First-principles data

| Compound | Space group | Case | Functional | Remark | Result |
|---|---|---|---|---|---|
| (010)-oriented monoclinic HfO2 between two (001)-oriented TiN electrodes | - | O atom (bonded to 2 Hf at 1.96 to 1.99 Å and 1 Ti at 2.06 Å; 2.0 Å into the monoclinic HfO2(010) from the electrode's outer plane) in a stack | r2SCAN ΔSCF | atoms' shifts narrowly missed their lab check; one small model of the interface; the stack has a lower, rebuilt form; the shift's zero is unsure by a few tenths of an eV | O 1s peak shift towards higher binding energy from the average position in monoclinic HfO2(010) at 3 to 5.5 Å from the metal surface -0.32 eV |
| α-Al2O3 | R-3c | Ge on Al's site next to interstitial H, charge -2, atom: O with 3 Al at 1.80 to 1.91 Å and 1 Ge at 2.04 Å, 2.0 Å from the defect | r2SCAN ΔSCF | such values missed their lab check | change in oxygen 1s binding energy from its perfect-crystal value -1.62 eV; initial-state contribution to the O 1s core-level shift relative to the perfect crystal -1.25 eV; final-state relaxation contribution to the O 1s BE shift from the perfect-lattice value -0.37 eV |
| bare Cu(100) | - | O atom (in O2; bonded to O, and to 2 Cu of the surface; one of 2 alike) of reacted O3 (split into O (on Cu) and O2 (on Cu)), coverage 0.99 per nm² | r2SCAN ΔSCF on r2SCAN+rVV10 geometries | not checked against measurements; other products may be lower | O 1s core-level shift (CLS) in binding energy from O bonded to O in the free O3 molecule, after addition of the adsorbate-free work function -6.89 eV; initial-state O 1s CLS vs O bonded to O in O3(g), with the adsorbate-free surface work function Φ added -2.12 eV; screening contribution to the O 1s binding energy shift vs. O bonded to O in gaseous O3 (adsorbate-free surface work function added) -4.77 eV |
| amorphous InGaZnO4 with 6.9 OH groups/nm² | - | O atom (in C5H8InO3; bonded to H and In; accepting an H bond from O) of the adsorbed product of the step O-In(acac)2* + H2O → O-In(OH)(acac)* + Hacac (earlier: In(acac)3 binds at O-H and loses acac as Hacac), coverage 0.86 × 10¹⁴ cm⁻² | HSE06 ΔSCF on r2SCAN+rVV10 geometries | not checked against measurements; one small patch, and a learned potential made the glass; the surface is metastable, as it has a lower form; the product may have lower forms | O 1s CLS relative to O coordinated to 2 H in an isolated H2O molecule -3.98 eV |
| bare Co(0001) surface | - | O atom (in OH; bonded to H, and to 3 Co of the surface; one of 2 alike) of reacted H2O2 (split into 2 × OH (on Co)), coverage 1.19 × 10¹⁴ cm⁻² | r2SCAN ΔSCF on r2SCAN+rVV10 geometries | not checked against measurements; other products may be lower | O 1s XPS chemical shift with respect to O bonded to H and O in H2O2 gas, with the work function of the surface before adsorption added -4.31 eV; initial-state part of the O 1s shift (relative to O bonded to H and O in gaseous H2O2, after adding the adsorbate-free surface's work function) -0.06 eV; final-state (screening) part of the O 1s shift (relative to O bonded to H and O in gaseous H2O2, after adding the adsorbate-free surface's work function) -4.25 eV |
| wurtzite zinc monoxide | P6_3mc, No. 186 | Sn-Si pair (Sn_{Zn}–Si_{Zn}), charge +2, atom: O with 1 Si at 1.62 Å and 2 Zn at 2.05 Å, 1.6 Å from the defect | PBEsol ΔSCF on r2SCAN geometries | such values missed their lab check | change in oxygen 1s binding energy from its perfect-crystal value 1.20 eV |
| amorphous InGaZnO_x (In/Ga/Zn molar ratio 2/2/1) | - | O atom (of a hydroxyl; neighbours Ga at 2.06 Å (which has 5 O), Zn at 2.09 Å (5 O), Zn at 2.10 Å (4 O); H at 0.992 Å; 0.99 Å from the defect) at interstitial H (charge -1; as a hydroxyl; nearest metals Zn at 2.5 Å, Ga at 2.5 Å, In at 2.8 Å, Zn at 2.8 Å and In at 3.0 Å) | HSE06 ΔSCF on r2SCAN geometries | a learned potential made the glass; metals trap two of the electrons, and in HSE06 such forms are almost never as stable as charge +1; without the cell's charged background, about 0.2 eV higher per unit of positive charge | XPS chemical shift ΔE_b of the O 1s level relative to its mean in the defect-free film 0.93 eV |
| SiO2 on 4H-SiC(1-100) | - | O atom (bonded to 2 Si at 1.69 to 1.70 Å with an angle of 151°; 5.3 Å into the amorphous SiO2 from the interface) in a stack | HSE06 ΔSCF | atoms' shifts narrowly missed their lab check; one small model of the interface | O 1s chemical shift from the average binding energy in the bulk-like region of the amorphous SiO2 0.34 eV |